Computed values

| Compound | Space group | Case | Method | Lowest static phonon frequency in the supercell at 300 K (SCPH, r2SCAN-corrected potential) [cm^-1] | Static ω of the softest cell-doubling phonon (T = 300 K, SCPH, r²SCAN-corrected ML potential) [cm^-1] | Static frequency of the lowest-lying zone-centre optic mode at 300 K by SCPH with an interatomic potential corrected to the r2SCAN level [cm^-1] | Anharmonicity measure σ including zero-point motion at 300 K from SCPH with an r2SCAN-corrected potential | SCPH atomic volume at 300 K using an r2SCAN-corrected potential [Å3/atom] | SCPH lattice vibrational free energy at 300 K (r2SCAN-corrected machine-learned force field) [meV per atom] |
|---|---|---|---|---|---|---|---|---|---|
| Cd2 S4 Si1 | No. 62 | temperature: 300 | self-consistent phonons (a learned potential corrected by r2SCAN+rVV10, on DFT's structure as the potential relaxed it when warm) | 24 | 24 | 30 | 0.24 | 22.05 | -9.4 |